1. perovskite CaTiO3 supercell of 8 formula units with 1 Ti replaced by W and 1 Ca removed, lowest-energy config. found, stress = 0, SG P1, pseudocubic a ≤ b ≤ c: PBEsol on r2SCAN+rVV10 geometries (remark: not checked against measurements) mean Born effective charge of Ca along a 2.44 e, mean Born effective charge of Ca along b 2.43 e, mean Born effective charge of Ca along c 2.48 e, mean Born effective charge of Ti along a 6.95 e, mean Born effective charge of Ti along b 6.76 e, mean Born effective charge of Ti along c 6.88 e
2. the reaction Ru(Me-amd)2(CO)2(g) → Ru(s) + 2 CH3CHNCH3(g) + CH2NH(g) + HCN(g) + 2 CO(g), Me-amd: N,N'-dimethylacetamidinate: ωB97M(2) with measured sublimation enthalpies (remark: the same calculation in ωB97M-V missed its lab check) reaction enthalpy at 298 K 3.83 eV
3. hydroxylated monoclinic ZrO2(-111), with 4.5 bridging OH per nm², N atom (bonded to 2 N, and to Zr of the surface) of intact adsorbed benzotriazole, coverage 0.75 per nm²: HSE06 ΔSCF on r2SCAN+rVV10 geometries (remark: not checked against measurements; at best metastable, as a reacted form is lower; a bond of the surface opens) core-level N 1s binding-energy shift (relative to N bonded to 2 N in gaseous benzotriazole) -0.55 eV
4. (101) face of α-cristobalite (SiO2) bearing 4.9 single silanols (≡Si–OH) per square nanometre, reaction In-O-H* + Sn(NMe2)4 → In-O-Sn(NMe2)3* + HNMe2 (next cycle's ligand exchange; following O-H* + InMe3 → O-InMe2* + CH4 and then O-InMe2* + H2O → O-InMe(OH)* + CH4 and then O-InMe(OH)* + H2O → O-In(OH)2* + CH4; the grafted In is bonded to one O and one OH of the surface), lateral cell size 1.63 nm²: RPBE//r2SCAN+rVV10 (remark: not checked against measurements; the starting surface has a lower form) adsorption energy before reaction (negative if bound) -0.38 eV, reaction energy (from the separated reactants to the separated products) -0.90 eV, reaction energy (from the separated reactants to the separated products, at the best site found) -0.85 eV, reaction energy (from the separated reactants to the adsorbed products, before desorption) -0.41 eV, desorption energy of the gaseous product -0.49 eV
5. gaseous Fe(CO)3(py), name: tricarbonyl(pyridine)iron: binary-encounter-Bethe (BEB) theory on Hartree-Fock orbitals with an ωB97M-V threshold (remark: not checked against measurements) total electron-impact ionization cross section at 50 eV 19.2 Å², total electron-impact ionization cross section at 70 eV 21.4 Å², total electron-impact ionization cross section at 100 eV 21.7 Å², total electron-impact ionization cross section at 200 eV 18.5 Å², total electron-impact ionization cross section at 500 eV 11.5 Å², total electron-impact ionization cross section at 1000 eV 7.19 Å²
6. dissociation of adsorbed CH3CH2I into adsorbed C2H5 and I on Cl-precovered Mo(110) (8.9 Cl atoms per nm²), lateral cell area: 1.12 nm²: rev-vdW-DF2 (remark: this method missed its lab check on clean surfaces' barriers; the barrier may be too high, as the path starts above the reactants' lowest state; the saddle is mainly another motion than the bond's breaking; it binds differently on the clean surface) energy of the transition state less that on the clean surface, both relative to the gas 2.30 eV
7. adsorbed Ta atom on the Al-terminated (110) surface of Al3Ta carrying 17.2 preadsorbed Al per nm², lateral cell area: 1.4 nm²: r2SCAN+rVV10//rev-vdW-DF2 (remark: the same calculation in rev-vdW-DF2 missed its lab check on clean surfaces; the surface itself rearranges; an adsorbed state may be short-lived) formation energy (against Ta(s)) 2.57 eV, change in adsorption energy from the clean surface (positive if weaker) 0.16 eV
8. rearranged form of hydroxylated tetragonal SrTiO3(001), SrO-ended, with OH that bridge two Sr and lattice OH, after replacing 3.3 OH per nm² by F, reaction OH(surface) + HF(g) → F(surface) + H2O(g), 1.21 nm² cell: RPA@PBEsol//r2SCAN+rVV10 (remark: not checked against measurements) mean reaction energy (from zero up to this coverage) -0.75 eV
9. (2×1)-reconstructed Ge(100) surface with each dimer atom capped by a single H, band of the rock of CH3 bonded to Si (the 3rd highest in wavenumber of 3 such; one mode per cell) at the reacting site after the step Ge-H* + SiMe3(NMe2) → Ge-SiMe3* + HNMe2, A_cell = 1.3 nm²: r2SCAN+rVV10 (remark: not checked against measurements; the product may have lower forms) infrared intensity (per cell, field normal to the surface) 0.0 km/mol
10. fluorinated bixbyite In2O3(111) with a bridging fluorine density of 3.4 × 10¹⁴ cm⁻², C atom (in C5HF6O2; bonded to O and 2 C; one of 2 alike) of reacted hexafluoroacetylacetone (enol) (split into C5HF6O2 (on In) and H (on O)), adsorbate coverage of 0.56 per nm²: r2SCAN ΔSCF on r2SCAN+rVV10 geometries (remark: its lab check passed, but had no case like this; other products may be lower; less sure, as electrons probably drifted into a level that the hole pulls down) core-level C 1s binding energy (from the vacuum level of the adsorbate-free surface, calibrated to one measured line) 293.05 eV
11. tetragonal WSi2 (tungsten silicide) (I4/mmm), interstitial S diffusion: r2SCAN+rVV10 on rescaled r2SCAN geometries (remark: not checked against measurements) migration barrier for diffusion within the (001) plane (without zero-point energy) 1.05 eV, migration barrier for diffusion within the (001) plane (with zero-point energy from r2SCAN) 1.03 eV
12. Si (elemental silicon), substitutional S atom complexed with a substitutional S atom, net magnetization 1 μB (q = +1), 0 μB (q = 0): DD-r2SCAN (remark: depends on the cell's size) mass-weighted displacement ΔQ between the charge states (+1/0) 0.43 amu^½ Å, largest displacement of an atom between the charge states (+1/0) 0.02 Å
13. cubic ZrN (zirconium(III) nitride) (Fm-3m), tensile axis ∥ [111], all other σ_ij = 0: GGA-PBEsol (remark: the same calculation in r2SCAN missed its lab check; in r2SCAN an instability sets in before the peak) ideal tensile strength (first peak of the true stress) 93.3 GPa
14. Cl-adsorbed GaN(10-10) (θ = 12.2 Cl/nm², initially adsorbate-free surface), removal of one surface atom as GaCl3(g), A = 0.99 nm² per surface cell: r2SCAN+rVV10 (remark: not checked against measurements; a rebuilt layer, which a real surface needn't reach; an upper bound) removal energy (at the easiest site found, with any ligands taken from the surface) 2.02 eV
15. (111) face of bare iridium, ordered monolayer of the alkyne C8H6 (R-C≡CH → RCC* + ½ H2, R = phenyl): BEEF-vdW on rev-vdW-DF2 geometries (remark: not checked against measurements; a thicker slab probably binds a little more strongly; a small difference, which magnifies errors) reaction energy per added molecule (on going from 3.93 to 4.49 per nm², negative if favourable) 0.0 eV, reaction energy per added molecule (on going from 4.49 to 5.24 per nm², negative if favourable) 0.4 eV
16. wurtzite-phase Al0.67Sc0.33N(0001) layer between two molybdenum (110) contacts held at the same potential, 8 cation planes thick, ordered alloy with zigzag chains of the rarer cation, bcc Mo strained to fit the film, single domain, with Ga in place of all the outermost cations at its top interface, polarized toward the top interface, at the interface that the polarization points toward: r2SCAN+rVV10 (remark: not checked against measurements) areal density of contacts from the film's N to the electrode's Mo 1.2 per nm², shortest length of contacts from the film's N to the electrode's Mo 2.44 Å, mean length of contacts from the film's N to the electrode's Mo 2.44 Å, areal density of contacts from the film's Ga to the electrode's Mo 24.1 per nm², shortest length of contacts from the film's Ga to the electrode's Mo 2.64 Å, mean length of contacts from the film's Ga to the electrode's Mo 2.86 Å
17. amorphous Si2N2O surface with 1.7 NH2/nm², 3.4 OH/nm² and 3.4 NH/nm², etch step (*N)(*O)2Si(OH) + H2O(g) + H2O(g) → (*O)2Si(OH)2 + *NH + H2O(g) (H2O breaking the Si-N back bond, with a second H2O as the proton's relay), at the Si atom initially coordinated to three O at 1.62, 1.63 and 1.63 Å and one N at 1.71 Å, breaking the 1.71 Å bond, 1.18 nm² supercell: transition-state theory on r2SCAN+rVV10 (remark: this method missed its lab check on barriers; a higher saddle may lie on the way; a lower path may exist; its edge-sharing tetrahedra may be unusually reactive; one patch of a glass that a learned potential made; one site of one small amorphous model; the surface is metastable, as it has a lower form) log10 of the rate constant of crossing the barrier in s⁻¹ (from the adsorbed state, 25 °C) -18.7, log10 of the rate constant of crossing the barrier in s⁻¹ (from the adsorbed state, 250 °C) -5.9, log10 of the rate constant of crossing the barrier in s⁻¹ (from the adsorbed state, 600 °C) 0.8
18. an extra Ir atom in amorphous Ta2O5, charge +3, Fermi level at mid-gap, mean over cells' lowest sites: PBEsol on r2SCAN geometries (remark: not checked against measurements; a learned potential made the glass) solution energy (against bulk Ir) 2.27 eV, solution energy (against a free Ir atom) -6.10 eV
19. a-InZnO (In:Zn = 1:2), H atom (neighbours In at 1.90 Å (which has 5 O), In at 1.94 Å (5 O); nearest O at 2.50 and 2.58 Å) at an O vacancy holding one H (charge +1; as H on metal; the missing O was bonded to 2 In and 2 Zn; nearest metals Zn at 1.9 Å, In at 2.0 Å, Zn at 2.3 Å, In at 2.4 Å and Zn at 3.3 Å): r²SCAN (remark: such values missed their lab check, which had only other elements; a learned potential made the glass) quadrupole coupling C_Q of ²H 0.064 MHz, field-gradient asymmetry η 0.09
20. InGaZnO4 in a low-density amorphous state at 5.53 g/cm³, O atom (neighbours Ga at 1.82 Å (which has 4 O), Ga at 1.86 Å (4 O), Zn at 2.02 Å (4 O); 2.41 Å from the defect) at an O vacancy (charge +2; the missing O was bonded to 3 Ga and 1 Zn; nearest metals Ga at 2.1 Å, Zn at 2.3 Å, Ga at 2.4 Å, Ga at 2.4 Å and Ga at 3.1 Å), broadening = 1 eV, energy calibrated to expt. ZnO peak: LAK with a full core hole on r2SCAN geometries (remark: not checked against measurements; a learned potential made the glass) peak cross-section of the O K-edge absorption (the only peak) 1.11 Mb
21. gas-phase ion-pair formation e⁻ + SeCl(NEt2) → SeCl⁻ + NEt2⁺ (rearranged) + e⁻: CCSD(T)//ωB97X-D3(BJ) (remark: not checked against measurements) thermochemical threshold energy at 0 K 5.07 eV
22. β-trisilicon tetranitride, Mg on the Si site, charge-neutral, N↑ − N↓ = 2: r2SCAN + T-matrix (remark: not checked against measurements; leaves out scattering by the defect's spin or reorientation; this method makes the pure crystal's conductivity far too high; the force constants are rough; sensitive to a small gap between the defect's levels) lowest resonant phonon-scattering frequency (sharp or broad, from the scattering phase shifts) 5.4 THz
23. AlAs (aluminium arsenide), Cu on the Al site, ground-state configuration in each charge state: HSE (remark: the spin is unsure; not checked against measurements) transition level above the valence band top at a hydrostatic volume change of -1.5% (0/-1) 0.488 eV, transition level above the valence band top at a hydrostatic volume change of +1.5% (0/-1) 0.484 eV, transition level above the valence band top at -2% biaxial strain in the (001) plane in the most favourable orientation (0/-1) 0.492 eV, transition level above the valence band top at +2% biaxial strain in the (001) plane in the most favourable orientation (0/-1) 0.308 eV, transition level above the valence band top at -1% strain under uniaxial stress along [110] in the most favourable orientation (0/-1) 0.404 eV, transition level above the valence band top at +1% strain under uniaxial stress along [110] in the most favourable orientation (0/-1) 0.473 eV
24. additional H atom in a-Ru72B28, cell average, transition state limiting the easiest long-range path: r²SCAN (remark: a learned potential made the glass) distance from H to the nearest host atom 1.69 Å, coordination number of H 3.3
25. cubic yttrium sesquioxide (Ia-3), Al on the Y site complexed with N on the O site, q = +4, point group C1: PBEsol at r2SCAN's lattice mean distance from N to 2 O neighbours (for the defect's N) 1.351 Å, mean distance from Al to 3 O neighbours (for the defect's Al) 1.761 Å
26. oxygen vacancy near the a-Al2O3/β-Ga2O3(-201) interface, 5.0 Å into the amorphous Al2O3 from interface 1, total charge +2, reaction: H in the O vacancy + H on a nearby anion → the vacancy + H2: HISS + transition-state theory with a kT/h prefactor (remark: one path at one site in one model; not checked against measurements) log10 of the zero-point-corrected forward rate per second (at 125 °C) 10.6, log10 of the zero-point-corrected forward rate per second (at 400 °C) 11.8, log10 of the zero-point-corrected reverse rate per second (at 125 °C) -2.7, log10 of the zero-point-corrected reverse rate per second (at 400 °C) 3.9
27. HfC (Fm-3m), Zn on C's site, rich limits set by the pure elements or spontaneous vacancies, ignoring other compounds: RPBE on r2SCAN geometries (remark: not checked against measurements) solution energy (Hf-rich, Zn from bulk Zn) 2.59 eV, solution energy (C-rich, Zn from bulk Zn) 3.71 eV
28. thermal ALD of TiSi2 on Si/Ti-terminated C54-TiSi2(131) (axes a < b < c) from TiF4, then SiCl4, then H2, doses: 10 Pa for 2 s then 100 Pa for 10 s then 100 Pa for 10 s, with 5 s purges: a mean-field microkinetic model on optB88-vdW//rev-vdW-DF2 (worse than guessing on published processes) (remark: this model missed its lab check; some by-products' volatility is assumed; no growth of TiSi2; that may be false, as this functional puts deposition too far uphill) net Si growth per cycle (400 °C) -0.16 atoms/nm², net Ti growth per cycle (400 °C) -0.079 atoms/nm²
29. H interstitial near the Si2N2O–Si(001) interface, on the a-Si2N2O side, 4.5 Å from interface 2, bonds to N: 1 at charge +1, 1 at charge -1: HSE (remark: one site in one model; one charge is only metastable; its depth differs with its charge; this method missed its lab check) transition level above valence band of Si (+1/0) 4.03 eV, transition level below conduction band of Si (+1/0) -2.90 eV, transition level above valence band of amorphous Si2N2O (+1/0) 5.66 eV, transition level below conduction band of amorphous Si2N2O (+1/0) -0.65 eV
30. β-gallium sesquioxide (C2/m), Ca on the Ga site complexed with a Ga vacancy, on the 4-fold O-coordinated Ga site (mean Ga–O 1.84 Å) and the 6-fold O-coordinated Ga site (mean Ga–O 2.00 Å), magnetic moment 2 μB in the +2 charge state and 1 μB in the +1 state, metastable configuration for charges +2 and +1: r²SCAN (remark: one charge is never the lowest (negative U); the same atoms are lower as another defect; may be a broken-symmetry spin state; one charge would lose its carrier to a band) mass-weighted displacement ΔQ between the charge states (+2/+1) 0.94 amu^½ Å, largest displacement of an atom between the charge states (+2/+1) 0.07 Å
31. tetragonal N3Nb4 (I4/mmm), Ni diffusion via vacancies, Nb-site substitutional–vacancy pair, vacancy also on the Nb site: PBEsol on r2SCAN geometries (remark: not checked against measurements) solute-vacancy binding energy (positive if they attract) 0.26 eV
32. a-GaZnO (Ga:Zn = 2:1), O atom (of a hydroxyl; neighbours Ga at 1.93 Å (which has 5 O), Ga at 2.09 Å (4 O); H at 0.973 Å; 0.97 Å from the defect) at interstitial H (charge -1; as a hydroxyl; nearest metals Ga at 2.4 Å, Ga at 2.5 Å, Ga at 2.6 Å, Ga at 2.8 Å and Zn at 3.0 Å): HSE06 on r2SCAN geometries (remark: such values missed their lab check; a learned potential made the glass; metals trap two of the electrons; includes a lasting rearrangement of the glass) quadrupole coupling C_Q of ¹⁷O -5.72 MHz, field-gradient asymmetry η 0.46